Calculated properties

Ni3Pd2(100) [C2/m], 7.4 Å film by GGA-PBEsol → near-Fermi-level density of states (DOS, window half-width ≈ 0.2 eV) 1.769 states/eV per atom, spin polarization near the Fermi level -81.07 %, highest spin magnetic moment among all atomic sites 0.906 μB